Calculated properties

formula	space group	case	theory	result
ordered LuW0.5Mo0.5	P4mm	cell parameters taken from Sc2WMo	GGA-PBEsol	DOS within ~0.2 eV of EF 0.757 states/eV per atom; mean magnitude of the group velocity on the Fermi surface 3.835 10⁵ m/s
Cu2MgCa2	Immm	-	GGA-PBEsol	bulk modulus B0 43 GPa
Au4ZrS4	I-42m	-	OFR2	formation energy per atom -0.34 eV/atom
tin(IV) fluoride	C2/c	at 2 GPa	mTASK	effective mass of electrons 0.63 m_e